Calculated properties

AM05+SOC run on B2 AlPt (Pm-3m, cubic) finished: average Fermi velocity = 9.452 10⁵ m/s
HSEsol run on yttrium monoantimonide (YSb) (Pm-3m, cubic), in the LaSb lattice (remark: doubtful) finished: average Fermi velocity = 4.404 10⁵ m/s
OFR2 run on L12 SnNi3 (Pm-3m, cubic), under biaxial strain of +1% in the (001) plane finished: average Fermi velocity = 1.477 10⁵ m/s, E_strained − E_unstrained = 1.798 meV per atom, ⟨σ∥⟩ (tension positive) = 2.590 GPa
LDA (VWN) run on SnHgSeTe (Amm2, orthorhombic) (remark: doubtful) finished: average Fermi velocity = 9.451 10⁵ m/s
DFT-r2SCAN run on PbIn2 (Fm-3m, cubic) finished: average Fermi velocity = 7.624 10⁵ m/s
TM run on HfTiRuFe (P4mm) (remark: doubtful) finished: average Fermi velocity = 3.311 10⁵ m/s
BLYP run on Si2BGe (C2/m, monoclinic) finished: average Fermi velocity = 8.210 10⁵ m/s
DFT-r2SCAN run on Pd3Al (Cmmm), on the lattice of Ni3Al (remark: doubtful) finished: average Fermi velocity = 5.428 10⁵ m/s